Calculations on S trapped at a vacancy of Al in Ru2Al3 in I4/mmm (the lowest of the inequivalent Al sites, S next to 4 Ru and 5 Al) with r2SCAN yield a shortest S-Ru distance of 2.33 Å, a shortest S-Al distance of 2.70 Å and a distance of S from the nearest ideal Al site (a vacated one) of 0.17 Å.